compound, case, theory, remark, result
aqueous species TeF₄(OH)⁻, "distorted square pyramidal, S = 0", ωB97M-V/SMD//B3LYP-D4 with no outer waters, -, smallest WBI between Te and a bonded F atom 0.43; Te–F Wiberg bond index (highest value) 0.45; WBI of the Te–O(hydroxide) bond 0.73
zinc-blende GaSb, "interstitial H atom, defect charge -1, carrier-phonon scattering not included", PBEsol (partly with r2SCAN force constants) + T-matrix and Boltzmann transport, "the same calculation in r2SCAN missed its lab check on dopants that give free carriers; the defect's scattering is probably a little low; from a small supercell, whose images affect the defect strongly; the host's gap nearly or wholly closes in this functional", critical defect density nc for a 10% loss of lattice thermal conductivity (LTC) at 300 K 5.9e+18 cm^-3; critical defect density nc for a 50% loss of lattice thermal conductivity (LTC) at 300 K 9.9e+19 cm^-3
"a 5-atom Nb cluster on bare θ-TaN(0001), ending in Ta", "lowest form found, unreacted with the surface", PBEsol, the same calculation in r2SCAN+rVV10 missed its lab check; the program warned about an electronic state, Eb = (E_slab + n E_atom − E_cluster/slab)/n 7.31 eV
second transition state in the aqueous cleavage of the Zr-O bond of Zr(OSiH3)2(OH)-OSiH3 (a cluster model of a silicate of Zr) by HF2⁻, "3 further explicit waters, etchant at 1 mol/L, a path on which the metal first binds the new group; at this point: Zr-F forms and Zr-O breaks", ωB97M-V/SMD//B3LYP-D4, -, WBI of the Zr–O bond to the leaving group 0.72; partial charge on the central Zr from IAO population analysis 1.74 e; intrinsic atomic orbital (IAO) charge of the departing oxygen -0.97 e; Wiberg bond index (WBI) for the incipient Zr–F bond 0.16